Calculations on an O atom (neighbours Ga at 1.88 Å (which has 4 O), Ga at 1.95 Å (4 O), Ga at 2.02 Å (4 O); 1.68 Å from the defect) at an O vacancy (charge +2; the missing O was bonded to 1 In and 2 Ga; nearest metals Ga at 1.9 Å, Ga at 2.0 Å, In at 2.4 Å, Ga at 3.3 Å and Ga at 3.5 Å) in amorphous InGaZnO4 of low density (4.75 g/cm³) (1 eV broadening, energy scale calibrated to ZnO's measured peak) with r²SCAN with half a core hole (remark: not checked against measurements; a learned potential made the glass) yield a cross section at the 1st of 3 maxima in the O K-edge NEXAFS spectrum of 1.49 Mb, an oxygen K-edge photoabsorption cross section at peak 2 of 3 of 0.79 Mb and an absolute height of the 3rd of 3 oxygen K-edge absorption peaks of 0.68 Mb.